First-principles data

Compound & Case & Method & Remark & Defect formation energy [eV] \\
\hline
kyanite (Al$_{2}$SiO$_{5}$) & neutral vacancy on the Si sublattice (site 1 of 2), 32-atom simulation cell, with respect to the elemental phases & r2SCAN+rVV10 & doubtful: it includes the strain energy of another functional's geometry & 15.05 \\